Computed values

With HSE06 hybrid DFT, we obtain for the nitrogen–vacancy complex (N(O)–V(O)) in ZrSiO₄ [I4₁/amd] (charge 0, spin 1/2, about Cs symmetry, nucleus: Si with 4 O at 1.63 to 1.65 Å, 5.54 Å from the atom with the most spin) (remark: this charge is never the stable one; the isotropic part lacks core polarization) an eigenvalue of A(²⁹Si) closest to zero of -10.7 MHz, a ²⁹Si principal hyperfine coupling constant (intermediate in magnitude) of -10.8 MHz and a largest-magnitude principal component of A(²⁹Si) of -12.1 MHz.
With HSE06 hybrid DFT, we obtain for Si on Hf's site next to a vacancy of Hf in HfSiO4 [I41/amd] (charge 0, spin 1, about C1 symmetry, nucleus: Si with 4 O at 1.59 to 1.67 Å, part of the defect, 3.97 Å from the atom with the most spin) (remark: the isotropic part lacks core polarization) an eigenvalue of A(²⁹Si) closest to zero of 0.18 MHz, a ²⁹Si principal hyperfine coupling constant (intermediate in magnitude) of 0.33 MHz and a largest-magnitude principal component of A(²⁹Si) of -0.36 MHz.
Calculations on an osmium atom occupying a silicon lattice site (Os(Si)) in alpha-quartz SiO₂ (charge -1, spin 3/2, about C2 symmetry, nucleus: Si with 4 O at 1.60 to 1.62 Å, 3.03 Å from the atom with the most spin, mean of 2 alike) with HSE06 hybrid DFT (remark: the isotropic part lacks core polarization) yield an eigenvalue of A(²⁹Si) closest to zero of -2.84 MHz, a ²⁹Si principal hyperfine coupling constant (intermediate in magnitude) of -3.62 MHz and a largest-magnitude principal component of A(²⁹Si) of -5.46 MHz.
With HSE06 hybrid DFT, we obtain for the magnesium–sulfur complex (Mg(Si)–S(C)) in 4H-SiC (4H polytype, charge +1, spin 1/2, on the quasi-cubic site of C and the quasi-cubic site of Si, about C1 symmetry, nucleus: Si with 4 C at 1.85 to 1.89 Å, 1.85 Å from the atom with the most spin) (remark: the isotropic part lacks core polarization) an eigenvalue of A(²⁹Si) closest to zero of 28.8 MHz, a ²⁹Si principal hyperfine coupling constant (intermediate in magnitude) of 32.2 MHz and a largest-magnitude principal component of A(²⁹Si) of 33.4 MHz.
Calculations on the sulfur–tellurium complex (S(Si)–Te(Si)) in Si (charge +1, spin 1/2, about Cs symmetry, nucleus: Si with 4 Si at 2.35 to 2.37 Å, 5.87 Å from the atom with the most spin, mean of 2 alike) with HSE06 hybrid DFT (remark: probably depends on the cell's size; sensitive to the k-mesh; the isotropic part lacks core polarization) yield an eigenvalue of A(²⁹Si) closest to zero of -16.1 MHz, a ²⁹Si principal hyperfine coupling constant (intermediate in magnitude) of -16.4 MHz and a largest-magnitude principal component of A(²⁹Si) of -17.8 MHz.
With HSE06 hybrid DFT, we obtain for the aluminum–aluminum complex (Al(Si)–Al(Si)) in beta-Si₃N₄ (charge -1, spin 1/2, about Cs symmetry, nucleus: Si with 4 N at 1.72 to 1.73 Å, 1.73 Å from the atom with the most spin) (remark: the isotropic part lacks core polarization) an eigenvalue of A(²⁹Si) closest to zero of 29.7 MHz, a ²⁹Si principal hyperfine coupling constant (intermediate in magnitude) of 29.9 MHz and a largest-magnitude principal component of A(²⁹Si) of 30.9 MHz.
With HSE06 hybrid DFT, we obtain for a silver atom occupying a silicon lattice site (Ag(Si)) in zincblende SiGe (an ordered alloy, charge -1, spin 1, about C3v symmetry, nucleus: Si with 4 Ge at 2.37 to 2.41 Å, 3.9 Å from the atom with the most spin, mean of 3 alike) (remark: the ground state is unsure; the isotropic part lacks core polarization) an eigenvalue of A(²⁹Si) closest to zero of -3.96 MHz, a ²⁹Si principal hyperfine coupling constant (intermediate in magnitude) of -3.99 MHz and a largest-magnitude principal component of A(²⁹Si) of -7.15 MHz.
With HSE06 hybrid DFT, we obtain for the boron–phosphorus complex (B(Si)–P(Si)) in Si₂N₂O [Cmc2₁] (charge +1, spin 1/2, about C1 symmetry, nucleus: Si with 1 O at 1.61 Å and 3 N at 1.70 to 1.82 Å, 1.82 Å from the atom with the most spin) (remark: not fully relaxed; the isotropic part lacks core polarization) an eigenvalue of A(²⁹Si) closest to zero of 23.9 MHz, a ²⁹Si principal hyperfine coupling constant (intermediate in magnitude) of 24.3 MHz and a largest-magnitude principal component of A(²⁹Si) of 25.1 MHz.